Calculated properties

Mg6Al6As8S15 (P2/m) was studied in hybrid DFT (HSE06), where its calculated band gap equals 1.49 eV.
Within DFT (r2SCAN), RbSn(CO3)F (Cm) is found to have a calculated band gap of 3.61 eV.